Crystal & Space group & Case & Functional & Remark & Result \\
\hline
MnFe4Si3 & Im-3m, No. 229 & - & r2SCAN & - & average volume per atom 10.4 Å3/atom \\
CsBiWO6 & Imma, No. 74 & - & r2SCAN+U & - & calculated density 7.00 g/cm3; formation energy with respect to competing phases 18 meV per atom \\
Tl4SeCl2 & I-42d, No. 122 & - & r2SCAN+rVV10 & - & B0 26 GPa \\
CdGaON & Pca21, No. 29 & - & r2SCAN & - & formation energy from the elements -0.93 eV/atom \\
Li2PaCl6 & P-31c, No. 163 & - & HSE06 & - & calculated minimum direct band gap 3.39 eV; calculated band-gap energy (incl. SOC) 3.17 eV \\
La2Au2Al & Immm, No. 71 & - & r2SCAN & - & average volume per atom 25.2 Å3/atom \\
(11-22)-oriented CsCuPd3Se4 surface & P3m1, No. 156 & - & r2SCAN+rVV10 & may be polar & surface energy γ 0.58 J m-2 \\
CaCdMn11Al7Si11O44(AsO4) & P1, No. 1 & - & r2SCAN+U & - & B0 168 GPa \\
(021)-oriented Cu2ZnSnTe3Se surface & Cm, No. 8 & - & r2SCAN+rVV10 & - & surface energy γ 0.49 J m-2 \\
InAl2Sb3 & Imm2, No. 44 & - & r2SCAN+rVV10 & - & net magnetization 0.00 Bohr magnetons per atom \\
Na6Bi2O & R-3 & (10-14) surface & r2SCAN+rVV10 & - & work function φ 2.40 eV \\
Mn11GaGe11O33(BO3) & P1, No. 1 & - & r2SCANh & - & calculated energy band gap 1.83 eV \\
SrCa2BiN & P4/mmm, No. 123 & - & PBEsol & - & B0 55 GPa \\
LiIr & P-6m2 & face: (0 0 1) & r2SCAN & - & average surface energy γ_avg of the Wulff particle 1.76 J m-2; Wulff area ratio A_{hkl}/A_total for the dominant form 35 %; equilibrium crystal shape (ECS) flatness 1.23; equilibrium crystal shape (ECS) elongation 1; sphericity of the Wulff shape 0.96; ΔEf (5 nm particle) -0.076 eV/atom \\
CsTeO3F & P21/c & - & r2SCAN+rVV10 & - & calculated density 4.57 g/cm3; formation energy with respect to competing phases 8 meV per atom; energy of cohesion 3.82 eV/atom \\
hexagonal α-Al2S3 & - & - & r2SCAN+rVV10 & - & net magnetization 0.00 Bohr magnetons per atom \\